First-principles data

Compound; Space group; Case; Method; Remark; Result
Zn3Hg12Cd6Te19I2; P1, no. 1; distant dopant pair; DFT (r2SCAN); -; minimum distance between the two iodine atoms 7.806 angstrom
PbNiNa2O4; P2/m, no. 10; F substitutional on O (next to 3 Na, 2 Ni and 1 Pb), doped with 25% fluorine; HSEsol; doubtful; calculated largest spacing between adjacent energy levels near the Fermi level 0.859 eV
EuOBr (europium(III) oxybromide); P4/nmm, no. 129; (100) surface, film 9.9 angstroms in thickness; hybrid DFT (HSE06); doubtful: it includes the strain energy of another functional's geometry; surface energy σ 0.80 J m⁻²
La2Cu4Zn3In; P-4m2; neutral Cu vacancy (site 3 of 3), 30-atom cell, from the pure elements; DFT (PBEsol); -; formation energy E_f 0.33 eV
ScLiI4; C2/m, no. 12; sheet, number of layers: 2; r²SCAN+D3(BJ); -; cleavage energy E_cl 0.21 J m⁻²
ZrNb3N4; P-6m2; neutral N vacancy (next to 6 Nb), 32-atom cell; DFT (r2SCAN); -; "mean outward relaxation of the nearest neighbours around the defect 0.000 angstrom; largest host-atom relaxation distance 0.050 angstrom"
Pb2CdSe3; P-3m1; -; vdW-DF-C09; -; directional harmonic mean hole mass ⟨1/m_h*⟩⁻¹ 0.360 m_0
Rh5TiSc2B2; P4/mbm, no. 127; Hf substitutional on Sc, substitution level 1/8; SOGGA; doubtful: it includes the strain energy of another functional's geometry; energy of substitution 0.13 eV